Simulation summary

- Rb2KAsCl5F (space group I4mm, tetragonal): PBEsol (remark: doubtful: the cell and its end members may not have kept one structure) energy relative to the composition-weighted average of Rb2KAsF6 and Rb2KAsCl6 in their Fm-3m forms -5.791 meV/atom